Computed values

LDA (VWN) predicts that ZrV3Ru4 (Im-3m) has a theoretical bandgap energy of 0.00 eV.

LDA predicts that HfRuCoAl (F-43m) (with the lattice vectors of HfRuIrAl) has a net magnetization of 0.00 μB per atom.